{"formula": "triclinic CsVOBrCl3", "sg": "P1", "case": "under biaxial strain of +1% in the (100) plane", "xc": "DFT (PBEsol)", "remark": "without LO-TO splitting", "highest zone-center phonon [cm⁻¹]": 1044}
{"formula": "rhombohedral Sn5Pb4Si", "sg": "R3m", "xc": "DFT (PBEsol)", "density of states within about 0.2 eV of the Fermi level [states/eV per atom]": 0.212}
{"formula": "Ba2NF", "sg": "R-3m", "case": "+2.4% biaxial strain in the (0001) plane, other dimensions held", "xc": "PET-MAD-S 1.6 (machine-learned potential)", "energy relative to the unstrained cell [meV/atom]": 9.313, "mean in-plane stress, positive in tension [GPa]": 2.585}
{"formula": "rhombohedral Bi4S3SeTe2", "sg": "R3m", "xc": "DFT-LDA", "electron effective mass [electron masses]": 0.29}
{"formula": "orthorhombic InGa3Al2N6", "sg": "Pmm2", "xc": "DFT-LDA", "calculated band gap [eV]": 1.59}
{"formula": "La2Cu2SbP", "sg": "P-6m2", "xc": "hybrid DFT (HSE06)", "remark": "doubtful: it includes the strain energy of another functional's geometry", "formation energy [eV per atom]": -0.99}
{"formula": "zeta′-Au5Sn", "case": "pressure: 20 GPa", "xc": "rev-vdW-DF2", "density of states within about 0.2 eV of the Fermi level [states/eV per atom]": 0.248}
{"formula": "orthorhombic Ag2HgGeSe2Te2", "sg": "Fmm2", "case": "-3% strain applied along the [100] axis", "xc": "hybrid DFT (HSE06)", "volume [Å³ per atom]": 29.2}
{"formula": "orthorhombic SnGe3Si6", "sg": "Imm2", "case": "under biaxial strain of -1.5% in the (100) plane", "xc": "BEEF-vdW", "remark": "doubtful: differences from other cells or methods may come from unequal k-meshes, smearings or other settings; without LO-TO splitting", "highest zone-center phonon [cm⁻¹]": 482}
{"formula": "KNaMg2As2", "sg": "P4mm", "xc": "DFT (r2SCAN)", "lattice constant a [Å]": 4.477, "lattice constant c [Å]": 7.474, "density [g/cm³]": 2.888, "mean distance to the nearest neighbour [Å]": 2.893}
{"formula": "cubic Ba2IrZnO6", "sg": "Fm-3m", "xc": "MACE-MPA-0 (machine-learned potential)", "remark": "not the ground state", "volume [Å³ per atom]": 13.9}
{"formula": "rhombohedral GaAl4N2As3", "sg": "R3m", "case": "under biaxial strain of +0.75% in the (0001) plane", "xc": "DFT (r2SCAN)", "density of states within about 0.2 eV of the Fermi level [states/eV per atom]": 0.037, "energy relative to the unstrained cell [meV/atom]": 1.187, "mean in-plane stress, positive in tension [GPa]": 1.452}